{"compound": "orthorhombic ordered ZnS0.25Se0.75", "space_group": "Pmn2_1, orthorhombic", "method": "MS0", "remark": "doubtful: it includes the strain energy of another functional's geometry", "E_f [eV/atom]": -0.7}
{"compound": "tetragonal Nb2RuPt3Si4", "space_group": "P-4m2, tetragonal", "system": "pressurized to 15 GPa", "method": "TPSS", "reflectivity R(λ = 589 nm) [%]": 52.63, "refractive index at 589 nm": 3.908, "589 nm extinction coefficient": 2.985, "refractive index at 193 nm": 1.919, "193 nm extinction coefficient": 2.114}
{"compound": "rhombohedral ordered MgGa0.5Al1.5O4", "space_group": "R3m, rhombohedral", "system": "+1.2% isotropic strain within the (10-10) plane", "method": "evGW0@r2SCAN", "calculated E_g^dir [eV]": 6.577}
{"compound": "monoclinic Ba2HfSe4", "space_group": "P2_1/m, monoclinic", "method": "HSE06", "min. Ba–1NN distance [Å]": 3.281, "longest Ba bond length in the first coordination shell [Å]": 3.828}
{"compound": "trigonal ordered Mg0.5Cd0.5Te", "space_group": "P-3m1, trigonal", "method": "MACE-MPA-0 (machine-learned potential)", "C44 [GPa]": 9.99, "Poisson's ratio (Voigt–Reuss–Hill average)": 0.370, "longitudinal acoustic velocity (polycrystalline average) [km/s]": 3.397, "transverse sound velocity v_t of the polycrystalline aggregate [km/s]": 1.542, "elastic-constant Debye temperature T_D [K]": 170.7}
{"compound": "NaBiTi2O6", "space_group": "R3", "system": "+2.4% biaxial strain in the (0001) plane, other dimensions held", "method": "PET-OMAD-S (machine-learned potential)", "elastic strain energy [meV atom⁻¹]": 13.56, "mean in-plane stress (negative in compression) [GPa]": 7.253}
{"compound": "hexagonal ScAuAl", "space_group": "P-62c, hexagonal", "system": "-1.6% isotropic strain within the (10-10) plane", "method": "SG4", "calculated VBM–CBM gap [eV]": 0.0}
{"compound": "Ba2CaB2Se6", "space_group": "C2/m", "method": "WC", "calculated VBM–CBM gap [eV]": 1.6}